{"formula": "orthorhombic silicon monoselenide", "sg": "Cmc2₁, #36", "xc": "r2SCAN+rVV10", "effective electron mass in the c direction [mₑ]": 0.20, "effective electron mass in the a direction [mₑ]": 0.59, "conduction-band effective mass along b [mₑ]": 2.0}
{"formula": "tetragonal ThBC", "sg": "P4₁22, #91", "xc": "r²SCAN", "⟨V_Bader⟩(Th) [Å^3]": 20.2, "⟨V_Bader⟩(B) [Å^3]": 9.6, "⟨V_Bader⟩(C) [Å^3]": 15.7}
{"formula": "SrCa2Rh6P6", "sg": "Immm", "xc": "r²SCAN", "L* (CIELAB colour)": 73, "CIELAB a*": 3, "b* value": 0.00, "CIELAB chroma C*": 3}
{"formula": "trigonal GdCrSeO₆", "sg": "P-31c, #163", "xc": "r2SCAN+U", "Gd-site Vzz [×10²¹ V/m²]": -12.2, "asymmetry parameter of the electric field gradient at Gd": 0.00, "modulus of the gadolinium nuclear quadrupole coupling e²Qq/h [MHz]": 375, "highest pure quadrupole resonance frequency of gadolinium [MHz]": 187, "Cr-site Vzz [×10²¹ V/m²]": 1.64, "asymmetry parameter of the electric field gradient at Cr": 0.03}
{"formula": "Ca2PuO5", "sg": "C2/c", "xc": "r2SCAN+U", "E_hull [meV/atom]": 21, "mass per unit volume [g/cc]": 5.60}
{"formula": "monoclinic iridium diphosphide", "sg": "P2₁/c, #14", "xc": "HSE", "calculated direct band gap [eV]": 2.12, "calculated band gap with SOC [eV]": 1.17, "calculated smallest same-k valence-to-conduction gap with SOC [eV]": 2.10, "experiment": "optical gap 1.1 eV (arsenopyrite, single crystal, 295 K, contains 0.24 wt% Sn and 0.006 wt% Cu, optical absorption)"}
{"formula": "cubic Ba₂IrPdZn₆", "sg": "Fm-3m, #225", "xc": "r²SCAN", "reflectivity for light of wavelength 450 nm [%]": 44, "reflectivity for light of wavelength 550 nm [%]": 35, "reflectivity for light of wavelength 633 nm [%]": 36, "reflectivity for light of wavelength 650 nm [%]": 36}
{"formula": "RuO3", "sg": "P6322", "xc": "r²SCAN", "modulus of the oxygen nuclear quadrupole coupling e²Qq/h [MHz]": 2.66, "highest pure quadrupole resonance frequency of oxygen [MHz]": 0.797}
{"formula": "tetragonal CaPd₅Si", "sg": "P4/mmm, #123", "xc": "r²SCAN", "volume [Å3/atom]": 16.3}
{"formula": "orthorhombic Rb₂CuBrCl₃", "sg": "Aea2, #41", "xc": "r2SCAN+U+rVV10", "magnetic ordering (Curie) temperature [K]": 19, "MFA critical temperature Tc [K]": 44, "Weiss temperature [K]": 44, "spin-wave bandwidth [meV]": 46}
{"formula": "SrHf4Te8", "sg": "C2/m", "xc": "r2SCAN+rVV10", "average partial charge on strontium by Bader partitioning [e]": 1.48, "average partial charge on hafnium by Bader partitioning [e]": 1.75, "average partial charge on tellurium by Bader partitioning [e]": -1.06}
{"formula": "monoclinic LaYNBr₃", "sg": "C2/m, #12", "xc": "r2SCAN+rVV10", "per-atom electron population of the occupied La(5d) states": 1.5, "centroid of the occupied La 5d PDOS (E_VBM = 0) [eV]": -2.30, "per-atom electron population of the occupied La(4f) states": 0.2, "centroid of the occupied La 4f PDOS (E_VBM = 0) [eV]": -1.28, "per-atom electron population of the occupied Y(4d) states": 1.6, "centroid of the occupied Y 4d PDOS (E_VBM = 0) [eV]": -2.24}